Within rVV10, Pt2Te2ClF3 (space group P1) (remark: doubtful) is found to have an electron band mass of 0.59 m_0.
Rb5AgO2Te (space group P4/mmm) was studied in AM05, where its electron band mass equals 0.47 m_0.
ordered Sn0.25Ge0.75Se0.25S0.5Te0.25 (space group Pm) was studied in r²SCAN+rVV10, where its electron band mass equals 0.89 m_0.
Within DFT-HSE06, MgAg2ZrSe4 (space group I-42m) (remark: doubtful) is found to have an electron band mass of 1.05 m_0.
MgZnSiO4 (space group Cmc21) was studied in DFT-PBEsol, where its electron band mass equals 0.33 m_0.
Within MS0, BaAg2Cl8 (space group I422) is found to have an electron band mass of 1.01 m_0.
Within optB86b-vdW, Zr4Pt4PbGeSn2 (space group Cm) (remark: doubtful) is found to have an electron band mass of 0.88 m_0.
Within DFT-r2SCAN, AgInCl4 (space group I-4) is found to have an electron band mass of 0.52 m_0.
Hf4SnS6Se4 (space group P3m1) was studied in r²SCAN+D3(BJ), where its electron band mass equals 0.54 m_0.
MgCdNb2S7 (space group C2) was studied in r²SCAN+rVV10, where its electron band mass equals 0.48 m_0.
TiZrS3Se (space group Cm) was studied in rVV10 (remark: doubtful: the gap is so narrow that the bands may be inverted), where its electron band mass equals 0.65 m_0.
In5Al2P4As3 (space group R3m) was studied in DFT-HSE06, where its electron band mass equals 0.09 m_0.
ordered InSi0.25Ge0.75P (space group Cm) was studied in DFT-r2SCAN, where its electron band mass equals 0.06 m_0.
Mg4GeSe2S3 (space group Cm) was studied in DFT-r2SCAN, where its electron band mass equals 0.14 m_0.
MgAu2O4 (space group I41/a) was studied in optPBE-vdW, where its electron band mass equals 3.78 m_0.
Within DFT-r2SCAN, KYSeS (space group C2/m) (remark: doubtful) is found to have an electron band mass of 0.70 m_0.